Computed values

Calculations on rhombohedral Ba2SrH3O3Br3 (R3) with BEEF-vdW yield a V/N of 22.7 Å3/atom.

With PET-OMAD-S (machine-learned potential), we obtain for trigonal HgCuSe2 (P3m1) a V/N of 23.7 Å3/atom.

With r2SCAN, we obtain for Na2TlPBr6 (R-3) a V/N of 33.1 Å3/atom.

With PBEsol, we obtain for tetragonal ZrTaSn (P4/nmm) a V/N of 20.6 Å3/atom.

Calculations on MAX-phase Zr2InN (-0.75% uniaxial strain parallel to [0001]) with r2SCAN yield a V/N of 17.4 Å3/atom.

With EAM (force field), we obtain for tetragonal Ti3Mo2Pt (P4/mmm) (at 4 gigapascals) a V/N of 16.1 Å3/atom.

Calculations on orthorhombic In2Ga3P3Te3 (Pmm2) with PBEsol yield a V/N of 26.2 Å3/atom.

Calculations on NaLuO2 (P63/mmc) with PET-MAD-S 1.6 (machine-learned potential) yield a V/N of 13.2 Å3/atom.

With PBEsol, we obtain for HfMoGe (Pnma) (-0.5% biaxial strain in the (010) plane) a V/N of 16.7 Å3/atom.

Calculations on tetragonal EuZn2GaSi (I4mm) with PBEsol yield a V/N of 17.9 Å3/atom.

With PBEsol, we obtain for rhombohedral La2AsTe (R-3m) (biaxially strained by -0.5% in the (11-20) plane) a V/N of 30.3 Å3/atom.

With r2SCAN, we obtain for monoclinic Li2TeS (Cm) a V/N of 23.4 Å3/atom.